Q: What does PBEsol give for Cs4IrS2O2 (P-1)?
A: The density of states within about 0.4 eV of the Fermi level is 0.529 states/eV per atom, the spin polarisation near the Fermi level is 40.60 % and the largest spin moment on one atom is 0.411 μB.

Task: estimate the PBEsol result for Ge substituting for Bi in Cs2Sr2AsBi (P4mm) (1 in 4).
Answer: net spin moment of the cell 1 μB and largest spin moment on one atom 0.440 μB

Q: What does r2SCAN give for Ag substituting for Zn (site 2 of 2) in Mg4Zn3O7 (I4/mmm) (6.67% Ag)?
A: The calculated widest gap near the Fermi level is 1.443 eV and the calculated gap between filled and empty levels is 0.239 eV.

Task: estimate the AK13 result for neutral Cu_i in H2CuFe2As2O10 (P-1) (34-atom cell) (remark: not the ground state).
Answer: net spin moment of the cell 21 μB and largest spin moment on one atom 4.087 μB

Task: estimate the MS-B86bl result for TiWMn4 (F-43m).
Answer: density of states within about 0.4 eV of the Fermi level 1.300 states/eV per atom

Q: What does LDA give for Ti3Sn (Pm-3m)?
A: The density of states within about 0.4 eV of the Fermi level is 1.548 states/eV per atom.

Task: estimate the PBEsol result for the (010) face of MgBeCd2Te4 (Cm) (6.6 Å film).
Answer: ionization energy 5.37 eV

Task: estimate the MACE-MPA-0 (machine-learned potential) result for the (101) face of V5MnFe4 (P4/mmm) (11.1 Å film).
Answer: surface energy 3.09 J/m2